| Compound | Space group | System | Theory | Remark | Result |
|---|---|---|---|---|---|
| bare, unpassivated (-111) surface of the monoclinic polymorph of HfO₂ | - | C atom (in C12H10Co2O6; bonded to O and Co; one of 4 alike) of reacted dicobalt hexacarbonyl tert-butylacetylene (rearranged), coverage 0.76 per nm² | PBEsol ΔSCF on r2SCAN+rVV10 geometries | its lab check passed, but had no case like this; other products may be lower; less sure, as electrons probably drifted into a level that the hole pulls down | C 1s core ionization energy (relative to the vacuum level of the surface with no adsorbate, calibrated using one experimental peak) 293.14 eV |
| diamond cubic Si | - | S_Si–C_Si pair, in its lowest form at each charge | HSE06 | - | ΔE^f (q = 0, hydrostatic, ΔV/V0 = -1.5%) -177 meV; ΔE^f (q = 0, hydrostatic, ΔV/V0 = +1.5%) 167 meV; change in defect formation energy at -2% biaxial strain in the (001) plane, most favorable orientation, charge state 0 -326 meV; change in defect formation energy at +2% biaxial strain in the (001) plane, most favorable orientation, charge state 0 253 meV; E_form(ε = -1%) − E_form(ε = 0), uniaxial σ ∥ [110], q = 0, lowest-energy orientation -150 meV; E_form(ε = +1%) − E_form(ε = 0), uniaxial σ ∥ [110], q = 0, lowest-energy orientation -18 meV |
| IrH(PF₃)₄* dissociation into IrH(PF₃)₃* and PF₃* on P-precovered Ir(111) (5.0 P/nm²) | - | 1.61 nm² cell | RPBE//rev-vdW-DF2 | this method puts whole depositions too far uphill; the surface itself rearranges; the layer rearranges into a higher form than its reference, and a lower one may exist | ΔEr (each adsorbed species calculated separately) -0.62 eV |
| α-quartz O₂Si | - | V_O–Mg_Si pair, net spin 0 μB at charge 0 and 1 μB at charge -1, in a metastable form at charge -1 | HSE06 | such values missed their lab check | ΔE_rel at q = 0, initial geometry q = -1 2.93 eV |
| reaction TaCp2(NH)* + H* → TaCp(NH)* + CpH* on N-terminated ε-TaN(10-11) | - | - | RPBE//rev-vdW-DF2 | this method puts whole depositions too far uphill | ΔEr (each adsorbed species calculated separately) -0.28 eV |
| the reaction O3* → O2* + O* on Rh(111) precovered with 1.3 hfac per nm² | - | 1.57 nm² cell, hfac: hexafluoroacetylacetonate | harmonic transition-state theory on rev-vdW-DF2 | this method missed its lab check on clean surfaces' barriers; no saddle, as the path falls straight to the products; may be too fast, as any rise to the separated fragments isn't counted; a reactant or product has no intact minimum | log10 of the backward rate constant in site⁻¹ s⁻¹ at 300 °C and unit coverages -7.7 |
| In-Ga-Zn oxide (amorphous, 2:1:2 metal atomic ratio) | - | Ga atom (bonded to 5 O; 3.12 Å from the defect) at an O vacancy with one H 3.5 Å away (charge -1; as H on metal; the missing O was bonded to 2 In and 1 Zn; the metals nearest to the vacant site are In at 1.6 Å, Zn at 1.7 Å, Zn at 1.8 Å, In at 3.6 Å and Zn at 4.0 Å) | r2SCAN | such values missed their lab check; a learned potential made the glass; metals trap two of the electrons, and in HSE06 such forms are almost never as stable as charge +1 | C_Q(⁷¹Ga) 24.9 MHz; asymmetry ηQ of the quadrupole coupling tensor 0.80 |
| aqueous conversion of [Ba(NO3)(H2O)8]⁺ (capped square antiprismatic, singlet, ligand bound by 1 O) to [Ba(NO3)(H2O)7]⁺ (tricapped trigonal prismatic, singlet, ligand bound by 2 O) | - | balanced by liquid water; ligand, in any protonation state: nitrate | ωB97M-V/SMD//B3LYP-D4 with 12 explicit outer waters and a learned potential's vibrations | not checked against measurements; unsure by about 10 kJ/mol | ΔG°(25 °C) 1.0 kJ/mol |
| amorphous InGaZnO4 of low density (4.75 g/cm³) | - | In atom (neighbours O at 2.05, 2.13 and 2.16 Å; nearest metal Zn at 3.02 Å; 2.11 Å from the defect) with the most spin in its sphere at an O vacancy (charge +1; the missing O was bonded to 2 In and 1 Zn; nearest metals In at 2.1 Å, Zn at 2.4 Å, Zn at 2.8 Å, Zn at 3.7 Å and Ga at 4.0 Å) | LAK on r2SCAN geometries | not checked against measurements; a learned potential made the glass; the isotropic part lacks core polarization; this form is never the stable one in HSE06 | ¹¹⁵In Fermi contact hyperfine coupling 6931 MHz; ¹¹⁵In hyperfine coupling tensor principal component (smallest in magnitude) 6831 MHz; ¹¹⁵In hyperfine coupling tensor principal component (intermediate in magnitude) 6833 MHz; largest-magnitude principal value of the ¹¹⁵In hyperfine tensor 7130 MHz |
| threefold-coordinated Ge atom with one dangling bond and three Ge neighbours, near the interface between HfO₂ and Ge(001) | - | 0.7 Å into the Ge from interface 2, the lower (001) face of Ge against HfO2, total charge 0, reaction: Ge• + HF → Ge-F + H | r2SCAN | one path at one site in one model; the released atom ends up bonded, not free; not checked against measurements | forward activation energy 0.07 eV |
| gaseous GaMe3(SMe2) | - | name: (dimethyl sulfide)trimethylgallium | G0W0@ωB97X-D3(BJ)//ωB97X-D3(BJ) | - | binding energy of the occupied level numbered 1 from the HOMO, degenerate sets counted once 9.1 eV |
| a single Ag adatom on bare monoclinic ZrO2(-111) | - | - | HSE06+D3(BJ)//r2SCAN+rVV10 | the same calculation in r2SCAN+rVV10 missed its lab check on metal adatoms | adatom adsorption energy E_ads (gas-phase atom as zero, negative if bound) -0.795 eV |
| a-Ga-Zn-O (cation ratio Ga:Zn = 5:1) | - | Ga atom (bonded to 4 O; 2.88 Å from the defect) at an O vacancy holding one H (charge +1; as H on metal; the missing O was bonded to 2 Ga and 1 Zn; nearest metals Ga at 2.0 Å, Ga at 2.0 Å, Zn at 2.6 Å, Ga at 3.1 Å and Ga at 3.3 Å) | r2SCAN | such values missed their lab check; a learned potential made the glass | C_Q(⁷¹Ga) 16.6 MHz; asymmetry ηQ of the quadrupole coupling tensor 0.44 |
| AlAs (F-43m) with O on 6.25% of the As sites (1.4×10²¹ cm⁻³) | - | periodic array of neutral dopants, at the undoped r2SCAN lattice, site symmetry 3m, no spin-orbit coupling | TASK on r2SCAN geometries | not checked against measurements | total magnetization per dopant atom 1 Bohr magnetons; μ(O) 0.05 Bohr magnetons; spin moment on the atoms adjacent to O 0.22 Bohr magnetons |
| hexagonal Ru | P6₃/mmc | substitutional Al-P pair (both on Ru sites), 96-site supercell, 3.81 Å apart, on lattice sites 3.79 Å apart, sharing 4 host neighbours | r2SCAN | - | excess relaxation volume of the pair over the two separated defects combined 0.0 Å^3; largest displacement among the host lattice atoms 0.04 Å; q_Bader(Al) 2.00 e; nearest Al–Ru separation 2.65 Å; distance of the aluminum atom from its nominal lattice position 0.02 Å; q_Bader(P) -0.35 e |
| cubic ordered In₀.₇₅Al₀.₂₅As | P-43m | Sr_In, an ordered alloy | DD-RSH-CAM | a lower state may be missing; a charge may not be stable; this method missed its lab check on levels | zero-phonon energy for electron capture at a centre of charge 0 0.82 eV; Franck-Condon shift dFC for capture of an electron by a center of charge 0 0.19 eV; average vibrational quantum for electron capture by a centre of charge 0 19 meV; classical CC-diagram barrier to nonradiative electron trapping by a defect of charge 0 0.51 eV; luminescence band maximum for radiative capture of an electron by the defect with charge 0 0.63 eV; full width at half maximum of the emission band at 300 K for electron capture at charge 0 0.24 eV |
| surface reaction Mo(CO)₅* → Mo(CO)₄* + CO* on tetragonal MoSi₂(110) (Mo/Si termination) | - | - | r2SCAN+rVV10//rev-vdW-DF2 | the same calculation in rev-vdW-DF2 missed its lab check; a pose with a barely broken bond is lower; the barrier may be far too high, as the path may not begin at the reactant's lowest pose; no saddle, as the path falls straight to the products | energy barrier of the proposed pathway from the adsorbed reactant 0.27 eV |
| perovskite superlattice with BaTiO₃ and CaTiO₃ layered parallel to the (111) plane | - | 3 and 1 cation planes in turn, stress-free, space group P1, pseudocubic axes a ≤ b ≤ c | PBEsol | not checked against measurements | lattice constant a 3.918 Å; lattice constant b 3.927 Å; length of lattice vector c 4.049 Å; volume per f.u. 62.30 Å^3; mean interoctahedral B–X–B bond angle 170.9 °; max(abs(α − 90°), abs(β − 90°), abs(γ − 90°)) 0.3 ° |
| PH3 adsorbed on GaN(0001), with H on three in four of the top Ga atoms | - | coverage 0.95 per nm², intact | r2SCAN+rVV10 | not checked against measurements; the slab has an unscreened polarization field | E_slab+ads − E_slab − E_ads,free -1.34 eV |
| gas-phase formation of Nb(SiCl₃)Cl₄ and SiCl₄ from NbCl₅ and Si₂Cl₆ by silylation | - | - | ωB97X-D3(BJ) | - | molar activation entropy from infinitely separated reactants along the singlet reaction path at 1 bar and 298 K -196.0 J/(mol K); ΔZPVE from the separated reactants to the singlet TS 2.3 kJ/mol |
| intermediate in the aqueous cleavage of the Si-O bond of Si(C(CH3)3)(CH3)2-OSiH3 (a cluster model of a silylated oxide or low-k film) by OH⁻ | - | 3 further explicit waters, etchant at 1 mol/L, associative path; at this point: adduct | ωB97M-V/SMD//B3LYP-D4 | - | WBI of the Si–O bond to the leaving group 0.48; intrinsic atomic orbital (IAO) charge on the Si center 1.48 e; IAO charge q(O) of the leaving atom -1.04 e |
| ordered Hf₀.₅Zr₀.₅O₂ | Pc | La_Hf–F_O pair, polar orthorhombic phase, Hf and Zr in alternate (001) planes, charge +1, spin 1/2, on the O site with 1 Hf and 2 Zr at a mean 2.11 Å, about C1 symmetry, nucleus: O with 1 O at 2.07 Å, 1 Hf at 2.10 Å, 1 Zr at 2.11 Å and 1 La at 2.32 Å, with the most spin | r2SCAN on HSE06 geometries | a lower, rearranged state exists; in a test radical the isotropic part was over 25% off the all-electron value | ¹⁷O hyperfine coupling (Axx + Ayy + Azz)/3 -83.1 MHz; anisotropic ¹⁷O hyperfine coupling constant b (A∥ = a + 2b) -80.0 MHz |
| hydrogen interstitial defect in a-In-Mg-O, In/Mg = 5/1 | - | 145-atom sample no. 3 | HISS + transition-state theory with r2SCAN prefactors | a learned potential made the glass; the activation energy is too high, to judge by measurements on In-Ga-Zn oxides | Ea of defect diffusion in charge state +1, 100–400 °C 1.45 eV; Arrhenius pre-exponential of the diffusivity as log10(D0 in cm²/s), q = +1, T = 100–400 °C -1.1 |
| TaF adsorbed on the Si-terminated TaSi₂(10-12) surface precovered with 15.7 Si atoms/nm² | - | 1.53 nm² cell | r2SCAN+rVV10//rev-vdW-DF2 | the same calculation in rev-vdW-DF2 missed its lab check on clean surfaces; the layer has a lower arrangement that the search missed; the layer is metastable | reaction energy of formation from solid tantalum, gaseous HF and gaseous H₂ -2.45 eV |